Calculated properties

At the PBE0-D3(BJ) level, gaseous SiH3OCH(CH3)2 shows a longest Si-H bond length of 1.49 Å.